Computed values

compound	symmetry	system	method	result
SrSiO3	Pm-3m	at 10 GPa	TPSSh	calculated smallest direct gap 5.508 eV
Sr2NiI6	C2/m	-	rVV10	bulk modulus B0 23 GPa